{"compound": "Ta2CSi", "space_group": "Pmn21", "method": "r²SCAN+SOC", "density of electronic states g(E) within roughly 0.2 eV on either side of the Fermi level [states/eV per atom]": 0.304}
{"compound": "tetragonal VLi₂NaO₄", "space_group": "I4̄2m", "method": "MS2", "hole effective mass mh* harmonically averaged over directions [m₀]": 3.143}
{"compound": "monoclinic NiV", "space_group": "P2₁/m", "system": "uniaxially strained by -0.8% along [010]", "method": "MEAM (force field)", "total energy per atom referenced to zero strain [meV atom⁻¹]": 0.693, "stress along the uniaxial loading direction (positive for tension) [GPa]": -2.225}
{"compound": "orthorhombic Al₂SrS₂Se₂", "space_group": "Cccm", "method": "SG4", "ΔEf [eV/atom]": -1.29}
{"compound": "monoclinic Al₂SeS", "space_group": "Cm", "method": "rev-vdW-DF2", "wavenumber of the lowest-lying optical phonon at the Brillouin zone centre (negative if imaginary) [cm⁻¹]": 138.1}
{"compound": "tetragonal Cu₂BeGeS₄", "space_group": "I4̄2m", "method": "DFT-PBEsol", "remark": "doubtful", "me* [m₀]": 0.40}
{"compound": "NaMgBi", "space_group": "R-3m", "method": "DFT-HSE06", "calculated minimum direct energy gap [eV]": 0.744, "hole effective mass mh* harmonically averaged over directions [m₀]": 0.140}
{"compound": "rhombohedral CdMgSTe", "space_group": "R3m", "system": "-1% biaxial strain parallel to (0001)", "method": "DFT-r2SCAN", "a [angstrom]": 4.271, "lattice parameter c [angstrom]": 21.58, "mass per unit volume [g/cm³]": 4.330, "mean nearest-neighbor separation [angstrom]": 2.597, "shortest bond length from S to its first coordination sphere [angstrom]": 2.540, "longest S–neighbour distance in the first coordination sphere [angstrom]": 2.548}
{"compound": "LuZnPO", "space_group": "R-3m", "method": "DFT (LDA)", "average volume per atom [A^3/atom]": 15.0}
{"compound": "monoclinic MnF₂Cl₂", "space_group": "P2/c", "system": "external pressure of 4.5 GPa", "method": "rVV10", "remark": "doubtful: differences from other cells or methods may come from unequal k-meshes, smearings or other settings", "largest local magnetic moment (spin contribution) [Bohr magnetons]": 2.410}
{"compound": "Na3LuBr6", "space_group": "R3", "method": "DFT-r2SCAN", "hole effective mass mh* harmonically averaged over directions [m₀]": 1.167}
{"compound": "trigonal Mo₃NbSe₂Te₆", "space_group": "P3m1", "method": "TPSS", "remark": "doubtful: a missing or small moment may come from starting with too little spin, or none", "total magnetic moment per atom [Bohr magnetons per atom]": 0.00}
{"compound": "tetragonal GaZr₂Sb₃", "space_group": "P4̄m2", "system": "strained +2.4% in shear between [100] and [001]", "method": "SevenNet-0 (machine-learned potential)", "total energy per atom referenced to zero strain [meV atom⁻¹]": 0.412, "tangential stress [GPa]": 0.309}
{"compound": "cubic PbRhZrLi", "space_group": "F4̄3m", "method": "DFT-HSE06", "calculated VBM–CBM gap [eV]": 1.60}
{"compound": "tetragonal In₂ScYN₄", "space_group": "P4̄2m", "method": "DFT-r2SCAN", "remark": "without LO-TO splitting", "highest phonon wavenumber at q = 0 (without LO–TO splitting) [cm⁻¹]": 614}
{"compound": "tetragonal Li₅PS", "space_group": "P4/mmm", "system": "uniaxially strained by -0.8% along [001]", "method": "r²SCAN+D3(BJ)-ATM", "static εr": 13.7}